Simulation summary

crystal  symmetry  method  cell volume per atom [Å3/atom]
As₂Au₂TbTl  P3̄m1  r²SCAN  24
DyMg$_{5}$Bi$_{4}$  P-3m1  r²SCAN  29
Ag$_{2}$Au$_{3}$Zn$_{3}$  Immm  GGA-PBEsol  16
Li$_{3}$Ti$_{2}$V$_{3}$O$_{10}$  P-1  r²SCAN+U  10